DFT results

HfZrO4 in Pc, monoclinic, Ta-on-Hf substitution adjacent to a Sc-on-Hf substitution, polar orthorhombic phase, Hf and Zr in alternate (001) planes, charge 0, atom: Ta with 7 O at 1.94 to 2.21 Å, part of the defect | r2SCAN ΔSCF (remark: such values missed their lab check, which had only other elements; the frozen core may make Ta's shifts 10 to 20% too large) | ΔE_B(Ta 4f) relative to Ta_Hf (q = +1): -0.19 eV | initial-state contribution to the Ta 4f core-level shift relative to substitutional Ta on the Hf site in charge state +1: -0.20 eV | final-state contribution to the Ta 4f core-level shift relative to Ta on the Hf site in charge state +1: 0.01 eV